Computed values

| formula | symmetry | case | functional | result |
|---|---|---|---|---|
| c-Si | - | substitutional antimony dopant next to hydrogen in an interstitial position, q = 0, C3v | RPBE at r2SCAN's lattice | H–Si bond length at the defect (64-site supercell, single k-point) 1.580 Å |
| orthorhombic Si2N2O | Cmc2_1, no. 36 | oxygen-site vacancy next to hydrogen in an interstitial position, C1-symmetric defect with net charge -2 | PBEsol at r2SCAN's lattice | H-Si bond distance at the defect site 1.586 Å |